First-principles data

- hexagonal PbHf₁₂Ge₅C₆ (space group P6̄2m): r²SCAN D_calc 11.91 g/cm³, energy relative to competing phases 56 meV atom⁻¹, cohesion energy 6.86 eV per atom, density of states at the Fermi energy 0.33 per eV per atom
- tetragonal MnSb₂O₆ (space group P4₂/mnm): r²SCAN D_calc 6.23 g/cm³, energy relative to competing phases 14 meV atom⁻¹, cohesion energy 4.50 eV per atom, density of states at the Fermi energy 0.12 per eV per atom
- WZ InAs: r2SCAN+rVV10 D_calc 5.60 g/cm³, energy relative to competing phases 7 meV atom⁻¹, cohesion energy 3.21 eV per atom [experiment: InAs (F-43m): cohesive energy = 145 kcal/mol; InAs (cubic, F-43m): density = 5.67 g/cm³ (298 K)]
- trigonal Ti₃Te₂O₁₂ (space group P312): r²SCAN D_calc 5.04 g/cm³, energy relative to competing phases 69 meV atom⁻¹, cohesion energy 5.23 eV per atom
- tetragonal Pt₄Ir₂OsNi₂Co (space group P4/mmm): r²SCAN D_calc 18.55 g/cm³, cohesion energy 5.99 eV per atom, density of states at the Fermi energy 0.96 per eV per atom
- orthorhombic W₅Sc₂B₇ (space group Cmcm): r²SCAN D_calc 11.88 g/cm³, energy relative to competing phases 63 meV atom⁻¹, cohesion energy 7.06 eV per atom, density of states at the Fermi energy 0.20 per eV per atom
- RbOsO4 (space group Pbcn): r2SCAN+rVV10 D_calc 4.91 g/cm³, cohesion energy 4.85 eV per atom
- monoclinic Ti₃Mg₄O₁₀ (space group C2): r²SCAN D_calc 3.56 g/cm³, energy relative to competing phases 40 meV atom⁻¹, cohesion energy 6.07 eV per atom
- monoclinic Ta₄Hf₂LuN₈ (space group P2/m): r²SCAN D_calc 13.01 g/cm³, energy relative to competing phases 78 meV atom⁻¹, cohesion energy 7.36 eV per atom, density of states at the Fermi energy 0.15 per eV per atom
- monoclinic Fe₁₁Li₇O₂₀ (space group C2/m): r2SCAN+U D_calc 4.43 g/cm³, energy relative to competing phases 46 meV atom⁻¹
- Ge2Se3 (space group Cmc21): r2SCAN+rVV10 D_calc 4.97 g/cm³, energy relative to competing phases 88 meV atom⁻¹, cohesion energy 3.43 eV per atom
- triclinic Al₂Si₂B₂O₁₀N₂PH (space group P1): r²SCAN D_calc 2.56 g/cm³, energy relative to competing phases 29 meV atom⁻¹, cohesion energy 6.15 eV per atom
- tetragonal Ni₉SiTe₂ (space group I4/mmm): r²SCAN D_calc 9.34 g/cm³, energy relative to competing phases 180 meV atom⁻¹, cohesion energy 4.29 eV per atom, density of states at the Fermi energy 0.78 per eV per atom
- tetragonal Ti₃Ac₂O₉ (space group I4/mcm): r²SCAN D_calc 6.71 g/cm³, energy relative to competing phases 20 meV atom⁻¹, cohesion energy 6.89 eV per atom
- InSb3O6(PO4)2 (space group P1): r2SCAN+rVV10 D_calc 5.52 g/cm³, energy relative to competing phases 93 meV atom⁻¹, cohesion energy 4.74 eV per atom
- GdCuCd7Zn7Te8Se8 (space group Cm): r2SCAN+rVV10 D_calc 5.80 g/cm³, energy relative to competing phases 97 meV atom⁻¹, cohesion energy 2.88 eV per atom